* MnRh2Ga [Fm-3m, cubic]: PBEsol Debye temperature from elastic wave velocities 434.9 K
* In4C2SSe [I-4]: r2SCAN Debye temperature from elastic wave velocities 309.4 K
* NpTe [Pm-3m]: PBEsol+D3(BJ) Debye temperature from elastic wave velocities 236.3 K
* BaMgPH [P4/nmm, tetragonal]: PBEsol Debye temperature from elastic wave velocities 324.7 K
* YGe3 [Cmcm], at 2 GPa: r2SCAN Debye temperature from elastic wave velocities 380.7 K
* Nb2MoNi [P4/mmm, tetragonal]: r2SCAN Debye temperature from elastic wave velocities 345.7 K
* MgVRh2 [Fm-3m, cubic]: PBEsol Debye temperature from elastic wave velocities 305.8 K
* Hf3NiC [Cmcm, orthorhombic]: r2SCAN Debye temperature from elastic wave velocities 352.5 K
* SnGe4C [Cm, monoclinic]: PET-OMAD-S (machine-learned potential) Debye temperature from elastic wave velocities 318.3 K
* TaCu [R-3m]: ADP (force field) (remark: doubtful: it relaxed to a cell whose proportions differ from the given one's by over 8%) Debye temperature from elastic wave velocities 291.5 K
* CoPt3 [Pm-3m]: r2SCAN Debye temperature from elastic wave velocities 315.2 K
* MgScZr [I4mm, tetragonal]: r2SCAN Debye temperature from elastic wave velocities 355.4 K